DFT results

MgZn3S4 (space group P-43m), Zn on S's site
functional: r2SCAN with HSE06 band edges
ZPL energy for hole capture by the +1 charge state: 1.88 eV
Franck–Condon relaxation energy on hole trapping by the +1 charge state: 0.68 eV
⟨ħω⟩ (h⁺ capture, initial q = +1): 24 meV
lower-bound estimate of the Huang–Rhys parameter S for hole trapping in charge state +1: 28.3
classical energy barrier for hole capture by multiphonon emission at charge +1: 0.53 eV
PL peak position for radiative hole capture by the +1 charge state: 1.20 eV